an isolated neutral Ne–La atom pair (lowest-energy state found, μ > 0 for La(δ+) polarity) was studied in scalar-relativistic r²SCAN, where its permanent dipole moment (PDM) at R = 0.5 Å equals -0.10 D, its permanent dipole moment (PDM) at R = 0.6 Å equals 3.94 D, its permanent dipole moment (PDM) at R = 0.7 Å equals 5.20 D, its permanent dipole moment (PDM) at R = 0.8 Å equals 4.36 D, its permanent dipole moment (PDM) at R = 0.9 Å equals 3.27 D and its permanent dipole moment (PDM) at R = 1 Å equals 2.12 D.

Within RPBE//r²SCAN+rVV10, the reaction RuCp2 → Ru(C5H5)* + C5H5* (dissociative adsorption) on bare W(110) (1.13 nm² cell) (remark: r2SCAN+rVV10 missed its lab check on barriers; a lower path may exist; the saddle may be that of another motion) is found to have an activation barrier relative to the adsorbed state of 1.13 eV, a TS energy vs. separated reactants of 1.72 eV, a reverse activation energy of 4.15 eV and a ΔE‡_overall, largest rise from any state to a subsequent one of 1.72 eV.

The point defect Nb_Al in AlN (atoms exchanged with reservoirs of the pure elements) was studied in DFT-HSE06 (remark: a hybrid suits this metal reservoir poorly; not checked against measurements), where its ΔHf (EF = E_VBM + Eg/2) equals 3.10 eV, its most stable charge state with the Fermi level at midgap equals 1 e, its energy of formation for net charge +2 with the electron chemical potential at the VBM equals -2.45 eV, its energy of formation for net charge +1 with the electron chemical potential at the VBM equals 0.30 eV, its energy of formation for net charge 0 with the electron chemical potential at the VBM equals 3.83 eV and its energy of formation for net charge -1 with the electron chemical potential at the VBM equals 8.97 eV.

Within r²SCAN + a Boltzmann size-effect model, B19 MoPt (monocrystalline with (100) top facet, current flow in the plane of that facet and normal to [010], zero surface specularity) (remark: not checked against measurements; its bulk resistivity comes from a calculation that missed its lab check) is found to have a resistivity of a 5 nm wide square wire at 295 K of 71.2 uOhm cm, a resistivity of a 10 nm wide square wire at 295 K of 52.0 uOhm cm and a resistivity of a 20 nm wide square wire at 295 K of 42.1 uOhm cm.